Calculated properties

formula; space group; case; method; remark; result
Ba2CdP2; Cmc2_1, orthorhombic; -; vdW-DF-C09; -; hole effective mass (harmonic mean over directions) 0.314 m_e
Pb2Ti3O8(110) surface; C2/m, monoclinic; 10.6 Å slab; PBEsol; -; calculated smallest valence-to-conduction band gap at the same k-point 2.501 eV
V2MoFe; P4/mmm, tetragonal; substitutional Cu impurity at the Fe site, on 1 of 8 sublattice sites; r²SCAN; -; near-Fermi-level density of states (DOS, window half-width ≈ 0.4 eV) 0.701 states/eV per atom
Ta4Mo3Ir; Pmmm, orthorhombic; -; vdW-DF3-opt1; -; near-Fermi-level density of states (DOS, window half-width ≈ 0.4 eV) 0.546 states/eV per atom
InGa5Sb6; P3m1; neutral Ga vacancy (site 3 of 5), 48-atom cell, from the pure elements; r2SCAN+D3(BJ)-ATM+SOC; doubtful: it includes the strain energy of another functional's geometry; formation energy 2.29 eV
KNbO3; R-3; (11-20) surface, 10.9 Å film; PBEsol; -; specific surface energy 0.44 J m-2
A15 triniobium germanide; -; substitutional Sc impurity at the Ge site, dopant: Sc, 12.5%; r²SCAN; -; near-Fermi-level density of states (DOS, window half-width ≈ 0.4 eV) 0.950 states/eV per atom
Ta3Ti2VC6; P-1; Nb substituting for Ta (site 2 of 2), 1 in 6; r²SCAN; -; substitutional energy 0.17 eV
IrNiSe4; C2/m, monoclinic; neutral vacant Ir site, supercell size: 36 atoms; r2SCAN+D3(BJ); -; near-Fermi-level density of states (DOS, window half-width ≈ 0.4 eV) 0.413 states/eV per atom
La3Ag4Sn2Ge2; C2/m; -; PBEsol; doubtful: it relaxed to a cell whose proportions differ from the given one's by over 8%; lowest optical-branch frequency at the BZ center (negative for an imaginary mode) 32.29 cm^-1
MgPt7; Fm-3m, cubic; substitutional Fe impurity at the Pt site (next to 12 Pt), dopant: Fe, 14.3%; PBEsol+DMFT; -; "highest long-lived on-site d-electron moment in the paramagnetic (PM) phase 2.841 μ_B; largest instantaneous d-shell magnetic moment 3.002 μ_B"
GdSF; P4/nmm; neutral S vacancy, 24-atom cell; r²SCAN; doubtful; "total spin moment per cell 56.81 μ_B; largest local magnetic moment (spin contribution) 6.979 μ_B"
CaIrSn; P-62m, hexagonal; -; PBEsol; -; V/N 21.0 Å³ per atom
GaTeSiAs; P3m1, trigonal; sheet, 1-layer-thick film; r2SCAN+D4; doubtful; conduction band minimum below the vacuum level 4.09 eV
MgYPd2; P4/mmm, tetragonal; -; PET-OMat-S (machine-learned potential); -; V/N 19.1 Å³ per atom
CrHfCN; Cm, monoclinic; substitutional Fe impurity at the Cr site, on 1 of 8 sublattice sites; HISS; doubtful: a hybrid seldom loses a moment, so this one has probably kept a false state from its start; "calculated largest spacing between adjacent energy levels near the Fermi level 0.418 eV; calculated E_LUMO − E_HOMO 0.418 eV; total spin moment per cell 0.000 μ_B; largest local magnetic moment (spin contribution) 2.912 μ_B"